gas-phase dissociation YCl3(OMe2)⁻ → YCl2(OMe2)⁻ (as loosely held pieces) + Cl / ωB97M-V//ωB97X-D3(BJ) (remark: not checked against measurements) / dissociation energy at 0 K 5.44 eV
Ir(PF3)⁺ formation from gaseous IrCl(PF3)⁺ by neutral loss of Cl / ωB97M-V//ωB97X-D3(BJ) (remark: not checked against measurements) / dissociation energy at 0 K 2.80 eV
gas-phase dissociation WO2Me2⁻ → WO2Me + CH3⁻ / ωB97M-V//ωB97X-D3(BJ) (remark: not checked against measurements) / dissociation energy at 0 K 4.80 eV
gas-phase dissociation CH2C≡CH⁻ → CHCCH + H⁻, parent molecule: propargyl radical / ωB97M-V//ωB97X-D3(BJ) (remark: not checked against measurements) / dissociation energy at 0 K 4.23 eV
gas-phase dissociation SbCl2(SMe)⁻ → SbCl(SMe)⁻ + Cl / ωB97M-V//ωB97X-D3(BJ) (remark: not checked against measurements) / dissociation energy at 0 K 3.21 eV
gas-phase dissociation P(OMe)⁺ → P + OCH3⁺ (rearranged) / ωB97M-V//ωB97X-D3(BJ) (remark: not checked against measurements) / dissociation energy at 0 K 2.69 eV
gas-phase bond cleavage in GaHBr⁻ yielding GaH + Br⁻ / ωB97M-V//ωB97X-D3(BJ) (remark: not checked against measurements) / dissociation energy at 0 K 1.09 eV
gas-phase dissociation InCpCl2⁻ (rearranged) → InCl2⁻ + Cp / ωB97M-V//ωB97X-D3(BJ) (remark: not checked against measurements) / dissociation energy at 0 K 0.86 eV
gas-phase dissociation CH2=CMeCOOMe⁻ → CH3C(CH2)C(O)OCH2 + H⁻, parent molecule: methyl methacrylate / ωB97M-V//ωB97X-D3(BJ) (remark: not checked against measurements; a structure keeps a stray imaginary mode; the ion is at best metastable) / dissociation energy at 0 K 3.27 eV
HfCl4(OH2)⁻(g) → HfCl3(OH2)⁻(g) + Cl(g) / ωB97M-V//ωB97X-D3(BJ) (remark: not checked against measurements) / dissociation energy at 0 K 5.00 eV
the gas-phase dissociation HfMeF2⁻ → HfMeF⁻ + F / ωB97M-V//ωB97X-D3(BJ) (remark: not checked against measurements) / dissociation energy at 0 K 7.13 eV
gas-phase dissociation ZnCl(NEt2)⁻ → ZnCl⁻ + NEt2 / ωB97M-V//ωB97X-D3(BJ) (remark: not checked against measurements) / dissociation energy at 0 K 1.21 eV
gas-phase dissociation SiMe2(NMe2)2⁺ → SiMe(NMe2)2⁺ + CH3 / ωB97M-V//ωB97X-D3(BJ) (remark: not checked against measurements) / dissociation energy at 0 K 1.70 eV
the gas-phase dissociation MgCl(OtBu)⁻ → MgCl + OtBu⁻ / ωB97M-V//ωB97X-D3(BJ) (remark: not checked against measurements) / dissociation energy at 0 K 3.03 eV
gas-phase dissociation WO2(OH)(OtBu)⁻ → WO(OH)(OtBu) + O⁻ / ωB97M-V//ωB97X-D3(BJ) (remark: not checked against measurements) / dissociation energy at 0 K 6.37 eV
the gas-phase dissociation TiCl(NH2)3⁻ → TiCl(NH2)2 + NH2⁻ / ωB97M-V//ωB97X-D3(BJ) (remark: not checked against measurements) / dissociation energy at 0 K 3.72 eV
gas-phase dissociation C4H2⁺ → C2H⁺ + C2H, parent molecule: butadiyne / ωB97M-V//ωB97X-D3(BJ) (remark: not checked against measurements) / dissociation energy at 0 K 8.75 eV
the gas-phase dissociation GaMe(O2CH)⁻ → Ga(O2CH)⁻ (rearranged) + CH3 / ωB97M-V//ωB97X-D3(BJ) (remark: not checked against measurements) / dissociation energy at 0 K 2.61 eV
gas-phase dissociation GaBr3(PMe3)⁺ → GaBr3 + PMe3⁺ / ωB97M-V//ωB97X-D3(BJ) (remark: not checked against measurements) / dissociation energy at 0 K 0.32 eV
gas-phase dissociation Te(iPr)2⁺ → Te(iPr) + iPr⁺ / ωB97M-V//ωB97X-D3(BJ) (remark: not checked against measurements; a structure keeps a stray imaginary mode) / dissociation energy at 0 K 1.82 eV
MoCl⁺ formation from gaseous MoSCl⁺ by neutral loss of S / ωB97M-V//ωB97X-D3(BJ) (remark: not checked against measurements; unsure, as CCSD(T) disagrees) / dissociation energy at 0 K 3.98 eV
the gas-phase dissociation C2H5I⁻ (in loosely held pieces) → CH2I⁻ + CH3, parent molecule: iodoethane / ωB97M-V//ωB97X-D3(BJ) (remark: not checked against measurements) / dissociation energy at 0 K 3.50 eV
SCl2⁻(g) → SCl⁻(g) + Cl(g) / ωB97M-V//ωB97X-D3(BJ) (remark: not checked against measurements) / dissociation energy at 0 K 2.10 eV
the gas-phase dissociation WCp2H⁻ → WCp2 + H⁻ / ωB97M-V//ωB97X-D3(BJ) (remark: not checked against measurements) / dissociation energy at 0 K 2.73 eV